{"compound": "amorphous InGaZnO4", "system": "In atom (bonded to 5 O; 3.04 Å from the defect) at interstitial H (charge +1; as a hydroxyl; nearest metals In at 2.5 Å, Ga at 2.6 Å, Ga at 2.7 Å, Zn at 2.7 Å and In at 3.0 Å)", "method": "r2SCAN meta-GGA", "remark": "such values missed their lab check, which had only other elements; a learned potential made the glass", "quadrupole coupling C_Q of ¹¹⁵In [MHz]": -229, "field-gradient asymmetry η": 0.60}